First-principles data

ordered Ge$_{0.75}$Si$_{0.25}$O$_2$ (Cmmm, No. 65); r2SCAN; electron effective mass: 0.31 m_e